Simulation summary

We ran PBEsol on Mg7HgS2Te6 (Pm) and found that its volume is 30.6 Å³ per atom.
We ran r2SCAN on a (100)-oriented tetragonal strontium platinum aluminum silicide SrPtAl₂Si surface (I4mm) (8.4 Å thin film) and found that its surface energy is 1.16 J/m².
When tetragonal Pt-Cu-Al compound Pt₂CuAl (I4/mmm) is calculated with HSEsol, the density of states within about 0.4 eV of the Fermi level is 0.195 states/eV per atom.
We ran LDA (VWN) on the (110) surface of RuRh2Pd (P4/mmm) (7.6 Å film) (remark: doubtful: it includes the strain energy of another functional's geometry) and found that its surface energy is 2.94 J/m².
When the neutral V_Ti defect (site 3 of 3) in monoclinic Ti-Ta-Nb-Ru compound Ti₃Ta₂Nb₂Ru₇ (Pm) (28-atom host supercell) is calculated with r2SCAN+D3(BJ)-ATM, the density of states within about 0.4 eV of the Fermi level is 0.612 states/eV per atom.
We ran r2SCAN+D3(BJ) on the neutral V_Zn defect (site 2 of 6) in monoclinic cadmium zinc oxide CdZn₃O₄ (Pm) (32-atom supercell, elemental reference states) (remark: doubtful: it includes the strain energy of another functional's geometry) and found that its defect formation energy is 6.01 eV.
When monoclinic K₃Ba₆BiSb₂O₃ (C2/m) is calculated with LDA (remark: doubtful: it includes the strain energy of another functional's geometry), the energy of mixing from KBa2BiO and KBa2SbO in the P4/mmm structure is -0.110 meV/atom.
When triclinic Hg₂Zn₂STe₃ (P1) is calculated with PBEsol, the volume is 28.8 Å³ per atom.